Simulation summary

* (Ca, Si)-codoped w-AlN with Ca on 16.7% and Si on 16.7% of cation sites, (0001) film, -1% biaxial strain, one Al32Ca8Si8N48 SQS: r2SCAN+rVV10 (Z*_11 + Z*_22)/2 of Al, mean, with axis 3 along c 2.58 e, average cc component of the Born effective charge tensor of Al 2.70 e, (Z*_11 + Z*_22)/2 of Ca, mean, with axis 3 along c 2.21 e, average cc component of the Born effective charge tensor of Ca 2.21 e, (Z*_11 + Z*_22)/2 of Si, mean, with axis 3 along c 3.10 e, average cc component of the Born effective charge tensor of Si 3.17 e
* ZrO2 in the polar orthorhombic Pca2_1 structure with Al replacing 3.12% and Y replacing 3.12% of the cations, charge-balanced by vacancies on 1.56% of the O sites, σ = 0, single SQS configuration, Zr30AlYO63: r2SCAN+rVV10 mean BEC of Al 3.12 e, mean BEC of Zr 5.34 e, mean BEC of Y 4.00 e, mean BEC of O -2.65 e
* tetragonal (P42/nmc) Hf0.5Zr0.5O2 with Al on 6.25% of the cation sites, Gd on 6.25% of the cation sites and compensating vacancies on 3.12% of the O sites, stress-free, one quasi-random Hf14Zr14Al2Gd2O62 cell: r2SCAN+rVV10 (remark: the tetragonal cell is distorted, and is tetragonal only on average) mean BEC of Al 3.14 e, mean BEC of Hf 5.17 e, mean BEC of Zr 5.31 e, mean BEC of Gd 4.04 e, mean BEC of O -2.60 e
* (Sr, Sn)-codoped w-AlN with Sr on 8.33% and Sn on 8.33% of cation sites, σ = 0, single SQS configuration, Al40Sr4Sn4N48: r2SCAN+rVV10 (Z*_11 + Z*_22)/2 of Al, mean, with axis 3 along c 2.57 e, average cc component of the Born effective charge tensor of Al 2.69 e, (Z*_11 + Z*_22)/2 of Sr, mean, with axis 3 along c 2.29 e, average cc component of the Born effective charge tensor of Sr 2.36 e, (Z*_11 + Z*_22)/2 of Sn, mean, with axis 3 along c 3.22 e, average cc component of the Born effective charge tensor of Sn 3.56 e
* wurtzite AlN alloyed with Y at 33.3% of the cation sites, (0001) film, 0% biaxial strain, one Al32Y16N48 SQS: r2SCAN+rVV10 (Z*_11 + Z*_22)/2 of Al, mean, with axis 3 along c 2.62 e, average cc component of the Born effective charge tensor of Al 2.72 e, (Z*_11 + Z*_22)/2 of Y, mean, with axis 3 along c 3.19 e, average cc component of the Born effective charge tensor of Y 3.35 e, (Z*_11 + Z*_22)/2 of N, mean, with axis 3 along c -2.81 e, average cc component of the Born effective charge tensor of N -2.93 e
* t-phase (P42/nmc) ZrO2 with Al and Gd dopants on 6.25% and 6.25% of the cation sites and compensating vacancies on 3.12% of the O sublattice, σ = 0, single SQS configuration, Zr28Al2Gd2O62: r2SCAN+rVV10 mean BEC of Al 3.17 e, mean BEC of Zr 5.35 e, mean BEC of Gd 4.06 e, mean BEC of O -2.65 e
* wurtzite AlN with Ge on 18.8% of the cation sites and compensating vacancies on 6.25% of the cation sites, stress-free, one quasi-random Al36Ge9N48 cell: r2SCAN+rVV10 (Z*_11 + Z*_22)/2 of Al, mean, with axis 3 along c 2.57 e, average cc component of the Born effective charge tensor of Al 2.73 e, (Z*_11 + Z*_22)/2 of Ge, mean, with axis 3 along c 3.05 e, average cc component of the Born effective charge tensor of Ge 3.19 e, (Z*_11 + Z*_22)/2 of N, mean, with axis 3 along c -2.50 e, average cc component of the Born effective charge tensor of N -2.64 e
* wurtzite Al0.75Sc0.25N alloyed with Y at 4.17% of the cation sites, σ = 0, single SQS configuration, Al34Sc12Y2N48: r2SCAN+rVV10 (Z*_11 + Z*_22)/2 of Al, mean, with axis 3 along c 2.62 e, average cc component of the Born effective charge tensor of Al 2.72 e, (Z*_11 + Z*_22)/2 of Sc, mean, with axis 3 along c 3.00 e, average cc component of the Born effective charge tensor of Sc 3.27 e, (Z*_11 + Z*_22)/2 of Y, mean, with axis 3 along c 3.29 e, average cc component of the Born effective charge tensor of Y 3.37 e